Simulation summary

Calculations on the Si vacancy in 4H-silicon carbide (P63mc, No. 186) (4H polytype, charge -2, spin 1, on the quasi-cubic site of Si, about Cs symmetry, nucleus: C with 3 Si at 1.83 Å, with the most spin) with PBEsol on HSE06 geometries (remark: not fully relaxed) yield an isotropic ¹³C hyperfine coupling constant of 47.3 MHz, a ¹³C anisotropic hyperfine parameter b (A∥ = a + 2b) of 22.6 MHz and a site spin magnetisation (Voronoi-cell integration) of 0.529 electrons.
With r²SCAN on HSE06 geometries, we obtain for a complex of a C self-interstitial and a C self-interstitial in diamond (carbon) (charge -1, spin 1/2, about C1 symmetry, nucleus: C with 3 C at 1.28 to 1.38 Å, part of the defect, 2.4 Å from the atom with the most spin) (remark: in a test radical the isotropic part was over 25% off the all-electron value) an isotropic ¹³C hyperfine coupling constant of 8.16 MHz and a ¹³C anisotropic hyperfine parameter b (A∥ = a + 2b) of 5.79 MHz.